Simulation summary

1. gas-phase dissociative electron attachment e⁻ + P(OMe) → P⁻ + OCH3: CCSD(T)//ωB97X-D3(BJ) (remark: not checked against measurements) thermodynamic threshold (T = 0 K) 2.52 eV